[rev-vdW-DF2] amorphous SiO₂ surface carrying 4.1 × 10¹⁴ OH/cm², band of the scissor of CH2 bonded to C and Si (one mode per cell) at the reacting site after the step O-H* + O-Si(nPr)Cl2* → (O)2Si(nPr)Cl* + HCl (earlier: Si(nPr)Cl3 binds at O-H and loses Cl as HCl), simulation cell of 1.5 nm² (remark: such values missed their lab check in r2SCAN+rVV10; one small patch, and a learned potential made the glass; the product may have lower forms): vibrational frequency in the harmonic approximation = 1384 cm⁻¹
[r2SCAN+rVV10] hydroxylated (001) surface of monoclinic HfO₂ with 7.6 bridging OH groups per nm², loss peak (mostly the O-H stretch of hydrogen-bonded OH bonded to two Hf; the 2nd highest in wavenumber of 3 such) in the infrared difference spectrum (after less before, reacting groups only, field normal to the surface, 20 cm-1 line width) of the step O-H* + (O)2HfCl2* → (O)3HfCl* + HCl (earlier: HfCl4 binds at O-H and loses Cl as HCl, then the grafted group loses Cl as HCl to another O-H; one surface proton had also moved), simulation cell of 1.1 nm² (remark: such values missed their lab check in r2SCAN+rVV10; the product may have lower forms): vibrational frequency in the harmonic approximation = 3321 cm⁻¹
[r2SCAN+rVV10] hydrogen-terminated silicon (100)-(2×1) with one hydrogen atom at each end of every dimer, loss peak (mostly the Si-H stretch of SiH bonded to three Si) in the infrared difference spectrum (after less before, reacting groups only, field normal to the surface, 20 cm-1 line width) of the step Si-H* + MoOCl4 → Si-MoOCl3* + HCl, simulation cell of 1.2 nm² (remark: the product may have lower forms): vibrational frequency in the harmonic approximation = 2161 cm⁻¹
[HSE06 at r2SCAN's lattice] gallium nitride, manganese incorporated on the gallium sublattice neighboring sulfur incorporated on the nitrogen sublattice (Mn_Ga–S_N), charge +1, Cs symmetry, local vibrational mode: the 3rd highest of 3, in a phonon gap (remark: its lab check passed, but had no case like this): vibrational frequency in the harmonic approximation = 369 cm⁻¹